## tetragonal Gd2CuO4 (space group I4/mmm, No. 139)
DFT-PBEsol results
unit-cell parameter a: 3.858 angstrom
c-axis lattice parameter: 11.78 angstrom
volumetric mass density: 8.371 g/cm³
mean distance to the closest neighbouring atom: 2.118 angstrom
experimental value: a = 3.89, c = 11.85 Å (tetragonal)

## tetragonal CdSnSTe (space group P4/mmm, No. 123)
PET-OMat-S (machine-learned potential) results
lowest q = 0 optical phonon frequency ν_opt (minus sign if imaginary): -116.3 cm-1